First-principles data

| compound | symmetry | system | method | vacuum work function [eV] |
|---|---|---|---|---|
| C15 ZrMo<sub>2</sub> | No. 227 | (111)-oriented surface, terminated by half a plane of Mo over Zr | r2SCAN meta-GGA | 3.09 |